Simulation summary

YZr4N5 (Immm, #71), (011) surface plane by r2SCAN meta-GGA -> work function Φ 2.39 eV
C15 ZrFe2, (210) surface plane by r2SCAN meta-GGA -> work function Φ 3.64 eV
HgSb2 (I4_122, #98), (100) surface plane by r2SCAN+rVV10 -> work function Φ 4.49 eV
LiIr (P-6m2), (0001) surface by r2SCAN meta-GGA -> work function Φ 2.28 eV
Cu15Zn4In (P4/mmm, #123), (113) surface plane by r2SCAN meta-GGA -> work function Φ 4.55 eV
ZrTi2N (Cmmm, #65), (021) surface plane by r2SCAN meta-GGA -> work function Φ 3.39 eV
TbCd3 (P63/mmc), (21-30) surface by r2SCAN meta-GGA -> work function Φ 4.05 eV
Zr5N2 (C2/c, #15), (010) surface plane by r2SCAN meta-GGA -> work function Φ 3.41 eV
Hf5C4N (Immm, #71), (105) surface plane by r2SCAN meta-GGA -> work function Φ 3.44 eV
Lu2Ir5B4 (Fmmm, #69), (130) surface plane by r2SCAN meta-GGA -> work function Φ 4.09 eV
BaPt3Cu2 (P6/mmm), (21-30) surface by r2SCAN meta-GGA -> work function Φ 3.55 eV
BaRuGa3 (Pm-3m), (100) surface by r2SCAN meta-GGA -> work function Φ 2.66 eV
Rh6AgGa5 (Cmmm), (132) surface by r2SCAN meta-GGA -> work function Φ 4.73 eV
B19 WIr, (001) surface plane by r2SCAN meta-GGA -> work function Φ 5.11 eV
TiNi6Zn5 (Cmmm), (021) surface, no spin by r2SCAN meta-GGA -> work function Φ 4.76 eV
Ti2VC2 (R-3m, #166), (01-18) surface plane by r2SCAN meta-GGA -> work function Φ 3.65 eV
Ti2NbMo2 (R-3m, #166), (10-10) surface plane by r2SCAN meta-GGA -> work function Φ 3.82 eV
Hf4NiGa (P4/mcc, #124), (001) surface plane by r2SCAN meta-GGA -> work function Φ 4.23 eV
Ta2VOs (Fm-3m), (331) surface by r2SCAN meta-GGA -> work function Φ 4.23 eV
ZrRh3B (Pm-3m, #221), (100) surface plane by r2SCAN+rVV10 -> work function Φ 3.74 eV
NiCuBi2 (P-3m1, #164), (10-10) surface plane, non-spin-polarized by r2SCAN meta-GGA -> work function Φ 4.22 eV
Ca2LaGeN (P4/mmm, #123), (100) surface plane by r2SCAN meta-GGA -> work function Φ 1.78 eV
fluorite-type PtSn2 (Fm-3m, #225), (110) surface plane by r2SCAN meta-GGA -> work function Φ 4.52 eV
ScRhAl (Pnma, #62), (201) surface plane by r2SCAN meta-GGA -> work function Φ 3.87 eV